We ran DFT (r2SCAN) on Al2 Cu1 Ni1 Ti2 Zn2 [P-4m2] and found that its calculated energy band gap is 0.00 eV. Experimentally, In0.8Ga0.2P (alloy, F-43m) has a band gap of 1.54 eV (single crystal, 300 K, direct, absorption). We ran N12-SX on ordered In0.8Ga0.2P [I-4] and found that its calculated energy band gap is 1.80 eV. When Ag2CuAl6 [P-3m1] is calculated with hybrid DFT (HSE06), the calculated energy band gap is 0.00 eV. We ran HSE03 on ZrNi2Hg3 [P6/mmm] and found that its calculated energy band gap is 0.00 eV. We ran optPBE-vdW on B1 Ca1 Ni3 [P4mm] and found that its calculated energy band gap is 0.00 eV. When Mo1 Sn1 Y1 [P4/nmm] is calculated with DFT (r2SCAN), the calculated energy band gap is 0.00 eV. We ran hybrid DFT (HSE06) on MgAg2SiSe4 [I-42m] (-3% uniaxial strain along [001]) and found that its calculated energy band gap is 1.82 eV. We ran hybrid DFT (HSE06) on As1 Fr1 Na2 Se4 [I-42m] (same cell size and shape as FrNa2AsS4) and found that its calculated energy band gap is 2.22 eV.